Within DFT (r2SCAN), orthorhombic BiB<sub>3</sub>O<sub>6</sub> is found to have a shear modulus of 115 GPa and a Young's modulus of 274 GPa.
Within r2SCAN+rVV10, ScOF (P4/mmm) is found to have a shear modulus of 83 GPa and a Young's modulus of 214 GPa.